DFT results

In3Al2N2As3 (space group R3m), +2.4% biaxial strain in the (0001) plane by DFT (r2SCAN) -> lattice constant a 3.965 Å, lattice constant c 47.04 Å, density 5.065 g/cm³, mean distance to the nearest neighbour 2.270 Å, shortest distance from In to its first shell of neighbours 2.153 Å, longest distance from In to its first shell of neighbours 2.603 Å
PdCu (space group R-3m, No. 166) by DFT (r2SCAN) -> lattice constant a 2.709 Å, lattice constant c 12.67 Å, density 10.52 g/cm³, mean distance to the nearest neighbour 2.627 Å, shortest distance from Pd to its first shell of neighbours 2.627 Å, longest distance from Pd to its first shell of neighbours 2.709 Å
TlPbI2Br (space group Pmmm, No. 47), at a pressure of 2 GPa by DFT (r2SCAN) -> lattice constant a 4.171 Å, lattice constant b 5.619 Å, lattice constant c 8.360 Å, density 6.316 g/cm³, mean distance to the nearest neighbour 3.182 Å, shortest distance from Br to its first shell of neighbours 2.809 Å
niobium(IV) telluride (space group P6_3/mmc, No. 194), +1% isotropic strain within the (0001) plane by r²SCAN+D3(BJ) -> lattice constant a 3.730 Å, lattice constant c 26.64 Å, density 7.203 g/cm³, mean distance to the nearest neighbour 2.801 Å, shortest distance from Te to its first shell of neighbours 2.797 Å, longest distance from Te to its first shell of neighbours 2.804 Å; vs expt.: unstrained NbTe2 (hexagonal): density = 7.6 g/cm³ (298 K)